formula; space group; system; functional; remark; result
diamond cubic Si; Fd-3m; N on Si's site next to interstitial H, charge 0, atom: N with 3 Si at 1.83 to 1.84 Å, part of the defect; PBEsol ΔSCF on r2SCAN geometries; "such values missed their lab check; one k-point can split like atoms by about 0.3 eV"; N 1s XPS chemical shift vs. N on the Si site (q = -1) 0.49 eV
Mo(110), with half a layer of O in threefold hollows (2×1); -; "N atom (in N2; bonded to N) of reacted N2O (split into N2 (on Mo) and O (on Mo)), coverage 0.89 per nm²"; RPBE ΔSCF on r2SCAN+rVV10 geometries; "not checked against measurements; other products may be lower"; core-level N 1s binding-energy shift (relative to N bonded to N and O in gaseous N2O, after adding the adsorbate-free surface's work function) -8.45 eV
wurtzite GaN; P63mc; Nb on Ga's site, charge +2, atom: N with 1 Nb at 1.95 Å and 3 Ga at 2.03 Å, 1.9 Å from the defect; HSE06 ΔSCF on r2SCAN geometries; such values missed their lab check; N 1s core-level shift relative to the perfect crystal 1.30 eV
bare m-ZrO₂(1̄11) surface; -; "N atom (in C3H8N; bonded to 2 C, and to Zr of the surface) of the adsorbed product of the step Hf(NEtMe)4 → Hf(NEtMe)3* + NEtMe*, coverage 0.75 × 10¹⁴ cm⁻²"; HSE06 ΔSCF on r2SCAN+rVV10 geometries; "not checked against measurements; the product may have lower forms"; N 1s CLS (reference: N bound to 2 C and 1 Hf in gas-phase TEMAHf) -0.91 eV
α-cristobalite SiO₂(101) surface with 4.9 single silanol groups per nm²; -; "N atom (in C6H18HfN3OZn; bonded to 2 C and Hf; one of 2 alike) of the adsorbed product of the step Zn-O-H* + Hf(NMe2)4 → Zn-O-Hf(NMe2)3* + HNMe2 (earlier: ZnMe2 binds at O-H and loses Me as CH4, then H2O replaces the grafted group's Me with OH, releasing CH4), coverage 0.61 × 10¹⁴ cm⁻²"; r2SCAN ΔSCF on r2SCAN+rVV10 geometries; "not checked against measurements; the product may have lower forms"; "N 1s XPS chemical shift vs. N bonded to 2 C and one Hf in gaseous tetrakis(dimethylamido)hafnium 0.69 eV; initial-state contribution to ΔCEBE(N 1s) w.r.t. N bonded to 2 C and Hf in an isolated Hf(NMe2)4 molecule 1.12 eV; final-state (FS) term of the N 1s CLS vs. N coordinated by 2 C and Hf in a free TDMAH molecule -0.43 eV"
4H-carborundum; -; Nᵢ–P_C pair, 4H polytype, charge 0, on the C site with 4 Si at 1.88 to 1.90 Å, atom: N with 1 C at 1.44 Å and 3 Si at 1.65 to 2.06 Å, part of the defect; r2SCAN ΔSCF; such values missed their lab check; "N 1s XPS chemical shift vs. N on the C site (q = +1) -2.69 eV; N 1s initial-state CLS vs. N_C (q = +1) -2.78 eV; final-state component of the N 1s CLS (vs. N_C with q = +1) 0.09 eV"
Ru(0001), with a full layer of H in fcc hollows; -; "N atom (bonded to 2 C and Hf; N-C 1.45 Å, N-Hf 2.05 Å; one of 2 alike) of intact adsorbed Hf(NMe2)4, coverage 0.99 per nm²"; PBEsol ΔSCF on r2SCAN+rVV10 geometries; "not checked against measurements; partly dissociated, with a bond stretched by over 18%; a bond of the surface opens; the hole is probably overscreened in this small cell; a charge-transfer final state, so the main line may lie higher"; chemical shift of the nitrogen 1s binding energy relative to N with 2 C and one Hf as neighbours in TDMAH vapour, with the surface's pre-adsorption work function added -0.29 eV
w-aluminium nitride; -; Nᵢ–Hᵢ pair, charge 0, atom: N with 4 Al at 1.84 to 1.89 Å, 2.5 Å from the defect; r2SCAN ΔSCF; such values missed their lab check; "N 1s core-level shift relative to the perfect crystal -0.34 eV; initial-state term of ΔEB(N 1s) (defective minus perfect crystal) -0.37 eV; core-hole screening component of the nitrogen 1s XPS chemical shift vs. the defect-free crystal 0.03 eV"
bare RuAl(110); -; N atom (bonded to 3 C and Al) of intact adsorbed AlH3(NMe3), coverage 1.00 per nm²; r2SCAN ΔSCF on r2SCAN+rVV10 geometries; "not checked against measurements; partly dissociated, with a bond stretched by over 18%; the hole is probably overscreened in this small cell"; "core-level N 1s binding-energy shift (relative to N bonded to 3 C and Al in gaseous AlH3(NMe3), after adding the adsorbate-free surface's work function) -0.76 eV; final-state (screening) part of the N 1s shift (relative to N bonded to 3 C and Al in gaseous AlH3(NMe3), after adding the adsorbate-free surface's work function) -1.71 eV"
clean Si-Co-Si trilayer-terminated CoSi₂(111); -; N atom (bonded to 2 C and Ta, and to Si of the surface) of intact adsorbed Ta(NMe2)5, coverage 0.91 × 10¹⁴ cm⁻²; PBEsol ΔSCF on r2SCAN+rVV10 geometries; "not checked against measurements; at best metastable, as a reacted form is lower"; core-level N 1s binding-energy shift (relative to N bonded to 2 C and Ta in gaseous Ta(NMe2)5, 1.45, 1.45 and 2.04 Å from its heavy neighbours, after adding the adsorbate-free surface's work function) 1.33 eV
c-boron nitride; -; V_B–C_N pair, charge -2, atom: N with 3 B at 1.47 to 1.49 Å, 1.7 Å from the defect; HSE06 ΔSCF on r2SCAN geometries; such values missed their lab check; N 1s core-level shift relative to the perfect crystal -3.62 eV
hydroxylated monoclinic HfO2(-111), with 2.3 terminal OH and 2.3 bridging OH per nm²; -; "N atom (in C6H18N3Zr; bonded to 2 C and Zr) of reacted Zr(NMe2)4 (split into C6H18N3Zr (on Hf and O) and C2H7N (with H from the slab, with no bond to the surface)), coverage 0.76 per nm²"; HSE06 ΔSCF on r2SCAN+rVV10 geometries; "not checked against measurements; other products may be lower"; binding-energy shift of the N 1s photoelectron peak relative to the N site bonded to 2 C and Zr in the gas-phase TDMAZ precursor -0.21 eV
coherently strained Al₀.₂₅Ga₀.₇₅N on GaN(0001); -; mean line of the regular N atoms inside the Al0.25Ga0.75N in a stack; r2SCAN ΔSCF on HSE06 geometries; "one small model of the interface; the alloy is an ordered stand-in; includes this model's interface dipole"; N 1s binding energy shift relative to the average inside the GaN layer -0.05 eV
bare NiAl(110); -; N atom (bonded to 2 H and C, and to Al of the surface) of intact adsorbed aniline, coverage 1.08 per nm²; PBEsol ΔSCF on r2SCAN+rVV10 geometries; not checked against measurements; core-level N 1s binding-energy shift (relative to N bonded to 2 H and C in gaseous aniline, after adding the adsorbate-free surface's work function) 0.00 eV
clean Cu(111) surface; -; "N atom (in C4H13AlN; bonded to 3 C and Al) of reacted AlH3(NEtMe2) (split into C4H13AlN (on Cu) and H (on Cu)), coverage 1.14 × 10¹⁴ cm⁻²"; r2SCAN ΔSCF on r2SCAN+rVV10 geometries; "not checked against measurements; other products may be lower; the hole is probably overscreened in this small cell"; "core-level N 1s binding-energy shift (relative to N bonded to 3 C and Al in gaseous AlH3(NEtMe2), after adding the adsorbate-free surface's work function) -0.27 eV; final-state (screening) part of the N 1s shift (relative to N bonded to 3 C and Al in gaseous AlH3(NEtMe2), after adding the adsorbate-free surface's work function) -1.77 eV"
β-Si₃N₄ (0001) with surface densities of 6.0 nm⁻² for NH₂ and 6.0 nm⁻² for NH; -; "N atom (in H6HfN3; bonded to 2 H and Hf; accepting an H bond from N; one of 3 alike) of the adsorbed product of the step N-Hf(NH2)2(NEtMe)* + NH3 → N-Hf(NH2)3* + HNEtMe (earlier: Hf(NEtMe)4 binds at N-H and loses NEtMe as HNEtMe, then NH3 replaces the grafted group's NEtMe with NH2, releasing HNEtMe (twice)), coverage 0.67 × 10¹⁴ cm⁻²"; PBEsol ΔSCF on r2SCAN+rVV10 geometries; "not checked against measurements; the product may have lower forms"; XPS chemical shift of N 1s vs. N bonded to 3 H in NH₃(g) -4.15 eV
amorphous InGaZnO4 with 6.9 OH per nm²; -; "N atom (in C6H18HfN3; bonded to 2 C and Hf; one of 2 alike) of the adsorbed product of the step O-H* + Hf(NMe2)4 → O-Hf(NMe2)3* + HNMe2, coverage 0.86 per nm²"; HSE06 ΔSCF on r2SCAN+rVV10 geometries; "not checked against measurements; one small patch, and a learned potential made the glass; the surface is metastable, as it has a lower form; the product may have lower forms"; N 1s XPS chemical shift vs. N bonded to 2 C and one Hf in gaseous tetrakis(dimethylamido)hafnium -0.58 eV
Si3N4 on the polar faces of Al0.25Ga0.75N; -; "N atom (bonded to 1 N at 1.61 Å and 2 Si at 1.69 to 1.78 Å; 0.0 Å from the defect's centre; 3.5 Å into the amorphous Si3N4 from the interface at the metal face (0001) of Al0.25Ga0.75N) at an N dangling bond (backed by two Si) (charge +1; 3.5 Å into the amorphous Si3N4 from the interface at the metal face (0001) of Al0.25Ga0.75N) in a stack"; HSE06 ΔSCF; "atoms' shifts narrowly missed their lab check; one small model of the interface"; N 1s BE shift vs. the same atom without the defect 1.33 eV
anatase TiO₂(001) hydroxylated to 4.7 terminal OH groups/nm²; -; "N atom (in C8H25HfN4; bonded to 2 C and Hf; one of 2 alike) of reacted Hf(NMe2)4 (turned into C8H25HfN4 (with H from the slab, on O and Ti)), coverage 0.78 × 10¹⁴ cm⁻²"; PBEsol ΔSCF on r2SCAN+rVV10 geometries; "not checked against measurements; the real surface's full reconstruction is left out; other products may be lower"; N 1s XPS chemical shift vs. N bonded to 2 C and one Hf in gaseous tetrakis(dimethylamido)hafnium -0.02 eV
TiN(111)/o-Hf₀.₅Zr₀.₅O₂/TiN(111) capacitor with 5.6 excess O atoms/nm²; -; "N atom (bonded to 1 Al at 2.04 Å and 5 Ti at 2.07 to 2.23 Å; bonded to the added Al; 1.0 Å into the electrode from the electrode's outer plane that the polarization points towards) at Al on Ti's site (in the electrode's outer plane that the polarization points towards) in a stack"; LAK ΔSCF on r2SCAN geometries; "atoms' shifts narrowly missed their lab check; one small model of the interface; the oxide has a head-to-head domain wall"; N 1s BE shift vs. the same atom without the defect -0.24 eV
Al2O3 on GaN(0001); -; "N atom (bonded to 1 H at 1.01 Å and 3 Ga at 1.96 to 1.97 Å; bonded to the added H; 1.3 Å into the GaN from the interface at the N face (000-1) of GaN) at interstitial H (charge +1; 2.3 Å into the GaN from the interface at the N face (000-1) of GaN) in a stack"; PBEsol ΔSCF on HSE06 geometries; "atoms' shifts narrowly missed their lab check; one small model of the interface; the glass has partly ordered"; "N 1s XPS chemical shift relative to the average binding energy inside defect-free GaN 0.77 eV; N 1s core-level shift in the initial-state approximation, relative to the average for atoms inside the GaN in the absence of the defect 0.35 eV; screening part of ΔBE(N 1s) vs. avg. BE inside defect-free GaN 0.42 eV"
bare W(110); -; "N atom (bonded to 3 C, and to W of the surface; one of 2 alike) of intact adsorbed 1,3-dimethylimidazol-2-ylidene, coverage 0.88 per nm²"; RPBE ΔSCF on r2SCAN+rVV10 geometries; not checked against measurements; core-level N 1s binding-energy shift (relative to N bonded to 3 C in gaseous IMe, after adding the adsorbate-free surface's work function) -0.84 eV
bare Rh(111); -; N atom (bonded to 2 H, and to 2 Rh of the surface) of intact adsorbed NH2, coverage 1.01 per nm²; RPBE ΔSCF on r2SCAN+rVV10 geometries; not checked against measurements; ΔBE(N 1s) vs. N bonded to 3 H in gas-phase NH₃, after adding the work function Φ of the adsorbate-free surface -2.42 eV
clean Ir(111) surface; -; "N atom (in FN; bonded to F, and to Ir of the surface) of reacted NF3 (split into FN (on Ir) and 2 × F (on Ir)), coverage 0.98 × 10¹⁴ cm⁻²"; RPBE ΔSCF on r2SCAN+rVV10 geometries; "not checked against measurements; other products may be lower"; ΔBE(N 1s) vs. N bonded to 3 F in gas-phase NF₃, after adding the work function Φ of the adsorbate-free surface -10.35 eV